{"formula": "Bi4P2Te5Se", "sg": "P3m1", "case": "Vac_Te^0 (site 2 of 5), 36-atom cell, μi = μi(pure element)", "xc": "PW91", "E_form [eV]": 1.4}
{"formula": "scheelite-type hafnium germanate", "case": "O_i^0, 24-atom cell, μi = μi(pure element)", "xc": "DFT (PBEsol)", "E_form [eV]": 2.2}
{"formula": "In2AlP2Sb", "sg": "Imm2", "case": "neutral In-on-Al antisite, 30-atom cell, from the pure elements", "xc": "DFT-LDA", "E_form [eV]": 0.5}
{"formula": "Cd2SSe", "sg": "P3m1", "case": "neutral S vacancy, 36-atom cell, from the pure elements", "xc": "PET-OMAD-S (machine-learned potential)", "E_form [eV]": 2.8}
{"formula": "chalcopyrite cadmium tin arsenide", "sg": "I-42d", "case": "Vac_Cd^0, 32-atom cell, μi = μi(pure element)", "xc": "DFT (PBEsol)", "E_form [eV]": 2.0}
{"formula": "GeSiN2O", "sg": "Cm", "case": "Si_Ge^0, 30-atom cell, μi = μi(pure element)", "xc": "revPBE+D3(BJ)", "remark": "doubtful: it includes the strain energy of another functional's geometry", "E_form [eV]": -2.6}
{"formula": "NaPd3O4", "sg": "Pm-3n", "case": "Na_Pd^0, 32-atom cell, μi = μi(pure element)", "xc": "PET-MAD-S 1.6 (machine-learned potential)", "E_form [eV]": -0.2}
{"formula": "C49 HfSi2", "sg": "Cmcm", "case": "neutral Si vacancy (next to 4 Hf and 4 Si), 30-atom cell, Hf-rich", "xc": "DFT (PBEsol)", "E_form [eV]": 0.8}
{"formula": "theta-Al2Cu", "sg": "I4/mcm", "case": "Vac_Cu^0, in the aluminum-rich limit, using a cell of 24 atoms", "xc": "PET-OMAD-S (machine-learned potential)", "E_form [eV]": 0.5}
{"formula": "willemite-II silicon nitride", "sg": "I-43d", "case": "Vac_Si^0, in the silicon-rich limit, using a cell of 28 atoms", "xc": "PET-OMat-S (machine-learned potential)", "E_form [eV]": 10.1}
{"formula": "Mo6PtAl", "sg": "Pm-3", "case": "neutral C interstitial, 32-atom cell, from the pure elements", "xc": "DFT (PBE)", "E_form [eV]": 2.2}
{"formula": "W2SSe3", "sg": "P3m1", "case": "Vac_S^0, 24-atom cell, μi = μi(pure element)", "xc": "PET-MAD-S 1.6+D3(BJ) (machine-learned potential)", "E_form [eV]": 4.2}
{"formula": "α-NaFeO2-type SrHfN2", "sg": "R-3m", "case": "neutral Hf vacancy, 28-atom cell, from the pure elements", "xc": "RPBE", "remark": "doubtful: it includes the strain energy of another functional's geometry", "E_form [eV]": 10.5}
{"formula": "Ga2Al2GeO8", "sg": "C2/m", "case": "O_i^0, 39-atom cell, μi = μi(pure element)", "xc": "SevenNet-l3i5 (machine-learned potential)", "E_form [eV]": 2.5}
{"formula": "In4Al2P3Sb3", "sg": "P3m1", "case": "neutral P vacancy (site 2 of 3), 36-atom cell, from the pure elements", "xc": "WC", "remark": "doubtful: it includes the strain energy of another functional's geometry", "E_form [eV]": 2.5}
{"formula": "WMo3S8", "sg": "Pmm2", "case": "neutral S vacancy (site 1 of 4), 24-atom cell, from the pure elements", "xc": "PBE+D3(BJ)", "E_form [eV]": 3.4}